Computed values

a-SiO2 with an OH site density of 4.1 sites/nm², dichlorobis(cyclopentadienyl)hafnium adsorbed on a full inhibitor layer of bis(dimethylamino)dimethylsilane (bound by SiMe2(NMe2)2 + H* → SiC4H12N* + C2H7N; 2.1 per nm²), less one molecule per cell,, 1.45 nm² periodic slab model
functional: transition-state theory on ωB97M-V//r2SCAN+rVV10
remark: not checked against measurements; one patch of a glass that a learned potential made; the reference layer relaxed to a lower form; the slab has a lower form; with estimated vibrations
Arrhenius activation energy for molecular desorption (250 °C): 0.87 eV
150 °C rate constant for desorption as the intact molecule, as log10(k/s⁻¹): 7.3
250 °C rate constant for desorption as the intact molecule, as log10(k/s⁻¹): 9.3
350 °C rate constant for desorption as the intact molecule, as log10(k/s⁻¹): 10.6

clean (0001) surface of ruthenium, bis(acetylacetonato)dicarbonylruthenium adsorbed on a full inhibitor layer of aniline (bound by aniline → C6H6N* + ½ H2; 1.9 per nm²), 1.57 nm² periodic slab model
functional: transition-state theory on rev-vdW-DF2//r2SCAN+rVV10
remark: not checked against measurements; with estimated vibrations
Arrhenius activation energy for molecular desorption (250 °C): 2.06 eV
150 °C rate constant for desorption as the intact molecule, as log10(k/s⁻¹): -4.2
250 °C rate constant for desorption as the intact molecule, as log10(k/s⁻¹): 0.6
350 °C rate constant for desorption as the intact molecule, as log10(k/s⁻¹): 3.7